First-principles data

DFT-LDA predicts that the (110) surface plane of AlNiPt2Co2 (space group P4mm) (thickness t = 3.8 Å) has a density of states within about 0.2 eV of the Fermi level of 1.560 states/eV per atom and a largest spin moment on one atom of 1.998 μB.
r2SCAN meta-GGA predicts that a (11-20) film of SrAgCu (about 11 Å thick) (remark: doubtful) has a density of states within about 0.2 eV of the Fermi level of 0.401 states/eV per atom.
r2SCAN meta-GGA predicts that the (001) surface plane of NaCl-type NpN (thickness t = 9.6 Å) has a density of states within about 0.2 eV of the Fermi level of 1.286 states/eV per atom, a spin polarisation near the Fermi level of 70.80 % and a largest spin moment on one atom of 3.531 μB.
r²SCAN+rVV10 gives WPt5Zn4 (space group P4/mmm) a density of states within about 0.2 eV of the Fermi level of 0.315 states/eV per atom.
r²SCAN+rVV10 gives the (110) surface of TiWCr2N2 (space group P4mm) (8.3 Å film) a density of states within about 0.2 eV of the Fermi level of 0.396 states/eV per atom.
mBEEF predicts that the (010) surface plane of Y2CaTe3 (space group Immm) (thickness t = 6.1 Å) has a density of states within about 0.2 eV of the Fermi level of 0.745 states/eV per atom.
r2SCAN meta-GGA predicts that Ga3RhIr2Mg3 (space group P-62m) (remark: doubtful) has a density of states within about 0.2 eV of the Fermi level of 0.352 states/eV per atom.
r²SCAN+rVV10 predicts that the (10-10) surface plane of Mg2Si (space group P-62m) (thickness t = 6.1 Å) (remark: doubtful) has a density of states within about 0.2 eV of the Fermi level of 0.542 states/eV per atom.